First-principles data

When V$_\text{O}^{0}$ in monoclinic Ga$_4$ZrO$_8$ [C2/m] (O-rich conditions) is calculated with HSE06, the formation energy is 4.32 eV.
We ran the study of doping limits (r2SCAN+rVV10, against HSE06's band edges) on tetragonal Cs$_2$HgSiTe$_4$ [I$\bar{4}$2m] and found that its n-type doping limit below the conduction-band bottom is 0.25 eV.
When TbMgGa3 [I-4m2] is calculated with r2SCAN, the density is 6.62 g/cm³, the energy above competing phases is 63 meV/atom and the states at Fermi level is 0.47 per eV per atom.
When cubic Ni$_3$InN [Pm$\bar{3}$m] (species: N2) is calculated with r2SCAN, the mean energy to give off all its N2 is 0.49 eV per molecule and the mass that it can give off as N2 is 4.6 %.
When tetragonal CuInSnSe$_4$ [I$\bar{4}$] (temperature: 300, doping: 20) is calculated with r2SCAN's bands with HSE06's correction to the gap (with spin-orbit coupling), the theoretical band gap with spin-orbit coupling, negative for an overlap is 1.38 eV.
We ran r2SCAN+rVV10 on B2 CaCd [Pm-3m] and found that its density is 4.64 g/cm³, its cohesive energy is 2.14 eV/atom and its states at Fermi level is 0.583 per eV per atom.
When chalcopyrite CdSiAs2 [I-42d] is calculated with derived from a search for surface states (r2SCAN) (remark: may differ on a face or cut of like energy), the share of the crystal's semilocal gap that the face keeps is 79 %.
When triclinic Cd$_8$Zn$_3$PdTe$_{12}$ [P1] is calculated with r2SCAN+rVV10, the formation energy is -0.44 eV per atom.
We ran r2SCAN on tetragonal CaPd$_2$Zn$_9$ [I4$_1$/amd] and found that its shear modulus is 21 GPa and its Young's modulus is 59 GPa.
We ran r2SCAN+rVV10 on triclinic Ba$_4$VN$_4$ [P$\bar{1}$] and found that its net magnetic moment is 0.00 μB per atom.
When monoclinic Zn$_2$Si$_2$As$_3$P [C2] is calculated with r2SCAN+D4, the volume is 20.6 Å³ per atom.
When tetragonal HgPb$_3$ [P4/mmm] is calculated with r2SCAN+rVV10, the elongation of the equilibrium shape is 1.02, the flatness of the equilibrium shape is 1, the share of the equilibrium shape on its main form of face is 39 %, the mean surface energy of the equilibrium shape is 0.49 J/m², the formation energy of a 5 nm particle is 0.116 eV per atom and the sphericity of the equilibrium shape is 0.96.
We ran r2SCAN on orthorhombic TiO(SO$_4$) [Pnma] and found that its hole self-trapping energy is 0.637 eV and its depth of the self-trapped hole's level is 1.64 eV.
When FePt7N16 [R-3] is calculated with r2SCAN, the net magnetic moment is 0.00 μB per atom.
When the (100) surface of Zr3W(P2O7)4 [P1] is calculated with r2SCAN, the surface energy is 0.88 J/m².
When the (10-17) surface of CaGdO2 [R-3m] is calculated with r2SCAN, the surface energy is 0.82 J/m².
When orthorhombic Na$_6$HgBi$_5$ [Cmmm] is calculated with r2SCAN+rVV10, the elongation of the equilibrium shape is 1.3, the flatness of the equilibrium shape is 1.012, the share of the equilibrium shape on its main form of face is 45 %, the mean surface energy of the equilibrium shape is 0.40 J/m², the formation energy of a 5 nm particle is -0.273 eV per atom and the sphericity of the equilibrium shape is 0.91.
We ran r2SCAN on the (02-21) surface of U2GaAl3 [R-3m] and found that its work function is 3.73 eV.
We ran r2SCAN on the (100) surface of orthorhombic NdNiO$_3$ [Pnma] and found that its work function is 5.77 eV.
When the (11$\bar{2}$0) surface of trigonal SrZn$_4$O$_5$ [P3m1] (atoms: as cut) is calculated with band alignment in G0W0 (on r2SCAN's bands), the ionisation energy by G0W0 is 5.85 eV and the electron affinity by G0W0 is 3.87 eV.
We ran r2SCAN on orthorhombic Ho$_3$Te$_2$ [Pnma] and found that its adsorption energy of H by r2SCAN is -1.291 eV.
We ran r2SCAN on BaHo2O4 [Pnma] (remark: without LO-TO splitting) and found that its highest zone-center phonon frequency is 579 cm⁻¹.
We ran r2SCAN+rVV10 on the (001) surface of tetragonal InSn$_2$I$_5$ [I4/mcm] and found that its adsorption energy of CO by the try's functional is -0.149 eV and its length of the adsorbed CO's bond is 1.126 Å.
When triclinic Lu$_{17}$Al$_6$VO$_{36}$ [P1] is calculated with r2SCAN, the bulk modulus is 178 GPa.
We ran r2SCAN on CdZn4Te5 [I-4] and found that its net magnetic moment is 0.00 μB per atom.
We ran r2SCAN+rVV10 on LiCoSn4 [I4/mcm] (remark: the magnetic order is undecided) and found that its largest atomic moment is 0.69 μB, its magnetisation is 0.00 T, its size of the spin polarisation at Fermi level is 0.00 % and its lead of parallel spins over the best other order is -2 meV per magnetic atom.
When tetragonal Rb$_2$TcBr$_4$Cl$_2$ [I4/mmm] is calculated with r2SCAN+rVV10, the density is 4.08 g/cm³, the energy above competing phases is 4 meV/atom and the cohesive energy is 3.33 eV/atom.
We ran RPBE on the (110) surface of tetragonal WSi$_2$ and found that its adsorption energy of CO by RPBE is -1.86 eV.
We ran RPBE on the (0001) surface of α2-Ti$_3$Al (remark: on (0001), O next to Ti, H to Al and Ti) and found that its energy of H2O's fragments side by side in RPBE is -2.22 eV.
We ran r2SCAN on tetragonal Ni$_2$AuAl [P4/mmm] and found that its density is 11.13 g/cm³, its energy above competing phases is 30 meV/atom, its cohesive energy is 4.44 eV/atom and its states at Fermi level is 0.27 per eV per atom.
We ran r2SCAN on orthorhombic La$_3$Pd$_7$Ge$_4$ [Immm] and found that its density is 8.86 g/cm³, its energy above competing phases is 65 meV/atom, its cohesive energy is 4.82 eV/atom and its states at Fermi level is 0.62 per eV per atom.
We ran r2SCAN+U+rVV10 on monoclinic Zr$_2$WO$_6$ [C2/m] and found that its theoretical band gap is 1.58 eV.